DFT results

Crystal & Space group & System & Method & Remark & Result \\
\hline
NiSi (nickel monosilicide) & Pnma & solute Be atoms, Δμ_i ≤ 0 and vacancy E_f ≥ 0 as the only bounds on the rich limits, no limits from other compounds & RPBE on r²SCAN geometries & not checked against measurements & Q_int (equilibrium, Ni-rich, from the most stable site) 3.06 eV; Q_int (equilibrium, Si-rich, from the most stable site) 2.13 eV \\
SiH2Cl2(ads) → SiH2Cl(ads) + Cl(ads) on TiSi2(111) (C54 phase, Si termination, I precoverage 5.9 nm⁻²) & - & A = 1.36 nm² & optB88-vdW//rev-vdW-DF2 & the same calculation in rev-vdW-DF2 missed its lab check on clean surfaces' barriers; the surface itself rearranges; the layer has a lower arrangement that the search missed; counts from the reactant's rearranged layer; the saddle is mainly another motion than the bond's breaking & E_TS − E(separately adsorbed products) 1.16 eV \\
protonolysis reaction Si(NH2)3(OCH3)(g) + NH3(g) → Si(NH2)4(g) + CH3OH(g) & - & - & PBE0-D3(BJ)//ωB97X-D3(BJ) & the same calculation in ωB97M-V missed its lab check on activation energies & ΔH‡ (298 K, singlet path, vs. separated reactants) 100.3 kJ mol⁻¹ \\
InP & F-43m & ordered alloy with Cd on 1 of 8 In sites, neutral In7CdP8 cell of symmetry F-43m, in shear on (111) along [11-2], other stresses relaxed & r2SCAN & - & strain along the plane normal under 1.4% shear 0.0 %; strain along the plane normal under 3.5% shear 0.0 %; strain along the plane normal under 7% shear -0.1 %; strain along the plane normal under 10.5% shear -0.2 %; strain along the plane normal under 14% shear -0.4 %; strain along the plane normal under 17.5% shear -0.5 % \\